Calculated properties

Task: estimate the r2SCAN+rVV10 result for InSiS3 [R-3].
Answer: density 3.65 g/cm³, energy above competing phases -4 meV/atom and cohesive energy 4.08 eV/atom

Q: What does r2SCAN+rVV10 give for Ir2BiSb5 [C2/m]?
A: The volume is 25.6 Å³ per atom.

Q: What does r2SCAN+U ΔSCF, scaled to measurement give for Sr2LaAlO5 [P2_1/c]?
A: The energy of Ce³⁺'s lowest 4f-5d absorption is 2.95 eV and the energy of Ce³⁺'s 5d-4f emission is 2.62 eV.

Task: estimate the r2SCAN+rVV10 result for Ba4Al6O12Te [I-43m].
Answer: calculated band gap 3.17 eV

In the lab, Co5As2 (phase not stated) shows a formation enthalpy of -111.3 kJ/mol.
Task: estimate the r2SCAN result for Co5As2 [P63cm].
Answer: energy of formation 0.01 eV per atom

Q: What does derived from HSE06, and from the study of self-trapping (r2SCAN, with the carrier's self-interaction removed), with any spin-orbit correction give for Ba4Ce3O9(O2) [P-1]?
A: The calculated band gap, with any spin-orbit shift, less the depth of the self-trapped hole's level is 1.86 eV.

Task: estimate the r2SCAN+rVV10 result for Ca3GeSe2S2 [Pmn2_1].
Answer: bulk modulus 56 GPa

Q: What does r2SCAN give for the (111) surface of HfNi3 [Pm-3m] (spin-restricted)?
A: The surface energy is 2.15 J/m².

Q: What does r2SCAN give for MnFe4NiAl4 [R3m]?
A: The volume is 12.5 Å³ per atom.

Task: estimate the r2SCAN result for CaNi3Zn8 [C2].
Answer: volume 14.4 Å³ per atom

Q: What does r2SCAN give for LaNiSn [Pnma]?
A: The net moment is 0.00 μB per atom.

Task: estimate the r2SCAN result for FeCo4Ga5 [P4/mmm].
Answer: net moment 0.00 μB per atom

Task: estimate the HSE06 result for Tl2Ge3S4 [P-3m1].
Answer: calculated band gap 0.00 eV

Task: estimate the r2SCAN+D4 result for the (0001) surface of Te [R-3m].
Answer: surface energy 0.31 J/m²

Q: What does r2SCAN give for Ca2Al2O5 [Pbam]?
A: The shear modulus is 71 GPa and the Young's modulus is 184 GPa.

Task: estimate the r2SCAN+rVV10 result for GeAs2O7 [P1].
Answer: density 4.39 g/cm³, energy above competing phases 30 meV/atom and cohesive energy 4.44 eV/atom